With HSE06 ΔSCF on r2SCAN+rVV10 geometries, we obtain for a C atom (in C12H15Hf; bonded to 3 H and C; one of 2 alike) of the adsorbed product of the step O-Hf(MeCp)2(OMe)* → O-HfH(MeCp)2* + H2C=O (earlier: Hf(MeCp)2Me(OMe) binds at O-H and loses Me as CH4) on (101) surface of α-cristobalite SiO$_{2}$ with a single-silanol density of 4.9 nm⁻² (coverage 0.61 × 10¹⁴ cm⁻²) (remark: not checked against measurements; the product may have lower forms) a core-level C 1s binding-energy shift (relative to C bonded to 3 H and C in gaseous Hf(MeCp)2Me(OMe)) of 0.20 eV.
With RPBE ΔSCF on r2SCAN+rVV10 geometries, we obtain for a C atom (bonded to 2 H, C and Zn, and to Ru of the surface; one of 2 alike) of intact adsorbed ZnEt2 on pristine RuAl (110) facet (coverage 1.00 × 10¹⁴ cm⁻²) (remark: its lab check passed, but had no case like this; at best metastable, as a reacted form is lower) a core-level C 1s binding energy (from the Fermi level, calibrated to one measured line) of 283.72 eV.
Calculations on an isolated neutral K–Sr atom pair (zero of energy at infinitely separated atoms, lowest electronic state obtained) with scalar-relativistic CCSD(T) (remark: not checked against measurements) yield an interaction energy (4 Å apart) of -0.056 eV.
Calculations on CHCCHC* → 2 CHC* on Ir(211) with harmonic transition-state theory on r2SCAN+rVV10//rev-vdW-DF2 (remark: the same calculation in rev-vdW-DF2 missed its lab check on barriers) yield a log10 of the forward rate constant in s⁻¹ (200 °C) of -1.0, a log10 of the forward rate constant in s⁻¹ (300 °C) of 1.6, a log10 of the forward rate constant in s⁻¹ (400 °C) of 3.4 and a log10 of the backward rate constant in s⁻¹ (300 °C, per site at unit coverages) of -8.7.
With r2SCAN with HSE06 band edges, we obtain for substitutional As on the Cu site (AsCu) in Cu$_{2}$O (Pn$\bar{3}$m, no. 224) (at the chemical-potential limit giving the lowest formation energy, Δμ(As) = -0.83 eV, Δμ(Cu) = 0 eV (elemental references)) (remark: not checked against measurements) a formation energy with Fermi level at valence band top (charge +1) of 1.39 eV, a formation energy with Fermi level at valence band top (charge 0) of 2.29 eV, a formation energy with Fermi level at valence band top (charge -1) of 3.33 eV, a formation energy with Fermi level at valence band top (charge -2) of 5.28 eV and a formation energy with Fermi level in mid gap of 2.29 eV.
Calculations on gaseous Co(CO)2(NO)(PH3) (name: dicarbonyl(nitrosyl)(phosphine)cobalt) with binary-encounter-Bethe (BEB) theory on Hartree-Fock orbitals with an ωB97M-V threshold (remark: not checked against measurements; its ionization threshold is unsure; Hartree-Fock's electronic state may differ from DFT's; spin-contaminated) yield a peak total electron-impact ionization cross section of 13.9 Å² and an electron energy at the peak of the ionization cross section of 98 eV.
Calculations on the third intermediate in the aqueous cleavage of the Si-O bond of SiF2-O in the ring SiF2O(SiH2O)3 (a cluster model of SiO2) by HF2⁻ (3 further explicit waters, etchant at 1 mol/L, associative path; at this point: adduct) with ωB97M-V/SMD//B3LYP-D4 yield a Si-O Wiberg bond order (bond to the leaving group) of 0.35, an intrinsic atomic orbital charge on the central Si of 1.97 e and an intrinsic atomic orbital charge on the leaving O of -0.85 e.
With LC-ωPBE-D3(BJ)/SMD//B3LYP-D4, we obtain for the aqueous SiF$_{3}$-OSiF$_{3}$ + HF$_{2}$⁻ reaction (Si–O cleavage, SiO$_{2}$ cluster model) (associative pathway, 3 additional explicit waters, etchant concentration 1 mol/L) (remark: this method missed its lab check; no saddle was found, so a constrained structure stands in for it) a Gibbs energy of the first transition state relative to the separated reactants (Si-O forms and H transfer, 25 °C) of 60.7 kJ/mol.
With r2SCAN, we obtain for self-trapped holes (a peroxide at charge +2) in amorphous In-Ga-Zn oxide (In:Ga:Zn = 3:1:1) (charge +2, as a peroxide ion, with O bonded to Zn at 1.95 Å, In at 2.22 Å, and O bonded to Ga at 1.90 Å, In at 2.40 Å) (remark: a learned potential made the glass; the holes would rather be in the valence band) a O-O bond length of 1.476 Å, a highest harmonic wavenumber of the defect's atoms, with the host held of 904 cm-1 and a mean Bader charge of that O of -0.70 e.
Calculations on the C-decorated Σ9 (114)[1$\bar{1}$0] symmetric tilt grain boundary in bcc W (areal solute density 1.17 atoms/nm²) with RPBE (remark: the same calculation in r2SCAN missed its lab check) yield a segregation energy from its most stable site in bulk W (negative if bound) (most stable site) of -2.90 eV.
Calculations on antipolar orthorhombic (Pbca) Hf0.5Zr0.5O2 with La on 6.25% of the cation sites, Ga on 6.25% of the cation sites and compensating vacancies on 3.12% of the O sites (stress-free, one quasi-random Hf14Zr14La2Ga2O62 cell) with r2SCAN (remark: not checked against measurements) yield a shortest edge of the pseudocubic cell of 5.065 Å, a middle edge of the pseudocubic cell of 5.136 Å and a longest edge of the pseudocubic cell of 5.229 Å.
With r2SCAN+rVV10//rev-vdW-DF2, we obtain for the reaction CHCHCHCCHCHC* + O* → CCHCHCCHCHC* + OH* on Rh(211) (remark: the same calculation in rev-vdW-DF2 missed its lab check; the slab's lower magnetic state isn't used) an activation barrier from the separately adsorbed reactants of 1.47 eV.
Calculations on Ir(cyclo[CH2CH2CHCHCH2CHCHCH])(EtCp) adsorbed on Al/Ir-terminated IrAl(110) with rev-vdW-DF2 yield a net Bader charge on the adsorbate of -1.31 e, a work function change on adsorption (one adsorbate per 1.79 nm²) of -0.96 eV and a highest harmonic wavenumber of the adsorbate of 3120 cm-1.
Calculations on substitutional N on the O site (NO) in tetragonal rutile SnO$_{2}$ (neutral spin-1/2 defects at 1×10²⁰ cm⁻³, direction-averaged) with r2SCAN + T-matrix and Boltzmann transport (remark: this method missed its lab check; leaves out scattering by the defect's spin or reorientation) yield a lattice thermal conductivity at 200 K of 75.9 W/(m K), a lattice thermal conductivity at 400 K of 32.3 W/(m K) and a lattice thermal conductivity at 600 K of 20.4 W/(m K).
With LAK on r2SCAN geometries, we obtain for an O atom (bonded to 4 Ga; to 3 Ga without the defect; 2.65 Å from the defect) at interstitial H (charge -1; as a hydroxyl; nearest metals Ga at 2.4 Å, Ga at 2.4 Å, Ga at 2.8 Å, Ga at 3.2 Å and Ga at 3.4 Å) in amorphous form of Ga$_{2}$O$_{3}$ (remark: such values missed their lab check; a learned potential made the glass; metals trap two of the electrons, and in HSE06 such forms are almost never as stable as charge +1; includes a lasting rearrangement of the glass) a quadrupole coupling C_Q of ¹⁷O of 3.61 MHz.
Calculations on a Zn atom (bonded to 4 O; 3.52 Å from the defect) at an O vacancy holding one H (charge +1; as H on metal; the missing O was bonded to 4 Zn; nearest metals Zn at 1.8 Å, Zn at 1.8 Å, Zn at 2.4 Å, Zn at 2.9 Å and Zn at 3.1 Å) in amorphous indium zinc oxide with an atomic In:Zn ratio of 1:5 with r2SCAN (remark: such values missed their lab check; a learned potential made the glass) yield a quadrupole coupling C_Q of ⁶⁷Zn of -13.8 MHz and a field-gradient asymmetry η of 0.39.